With GGA-PBEsol, we obtain for cubic Al2Cu6B in Fm-3m a volume per atom of 11.8 Å3/atom.

With r²SCAN+D3(BJ)-ATM+SOC, we obtain for tetragonal ZnYSi in I4_1md a volume per atom of 19.4 Å3/atom.